First-principles data

| compound | theory | absolute value of the TS imaginary frequency [cm-1] | d(C–H) at the transition state for the bond being cleaved [angstrom] | d(C–N) at the transition state for the bond being cleaved [angstrom] | forming N-H bond distance at the TS [angstrom] |
|---|---|---|---|---|---|
| gas-phase reaction CH3CH2N(CH3)CH3 → HN(CH3)2 + C2H4 | PBE0-D3(BJ) | 992 | 1.721 | 1.569 | 1.141 |